{"compound": "monoclinic AsMo2P2", "space_group": "No. 8", "method": "LDA", "remark": "doubtful: it includes the strain energy of another functional's geometry", "enthalpy of mixing ΔH_mix from the P-6m2 end members Mo2P3 and Mo2As3 [meV per atom]": 29.00}
{"compound": "monoclinic As5Mo4P", "space_group": "No. 8", "method": "HSE06", "remark": "doubtful: it includes the strain energy of another functional's geometry", "enthalpy of mixing ΔH_mix from the P-6m2 end members Mo2P3 and Mo2As3 [meV per atom]": 20.99}